Simulation summary

compound & space group & system & functional & remark & result \\
\hline
hexagonal CrN$_2$ (11$\bar{2}$0) surface & P$\bar{6}$m2 & 9.4 Å film & r2SCAN+rVV10 & doubtful & net magnetization 0.19 Bohr magnetons per atom \\
LiMnAsO5 & P-1 & - & DFT (r2SCAN) & - & highest spin moment of any atom 2.678 μ_B \\
monoclinic Rb$_2$Cu$_2$Mn$_2$Te$_3$S & C2 & - & DFT (PBEsol) & not the ground state & ΔH$_f$ -0.47 eV per atom \\
tetragonal CeIrGe$_3$ & I4mm & Al$_\text{Ge}$ (4-fold site), 1 in 15 & DFT (r2SCAN) & - & DOS near E$_F$ (about ±0.4 eV) 0.485 states/eV per atom; spin polarisation of the electronic states near the Fermi level 40.31 %; total magnetization of the cell 4.912 μ_B; highest spin moment of any atom 0.962 μ_B \\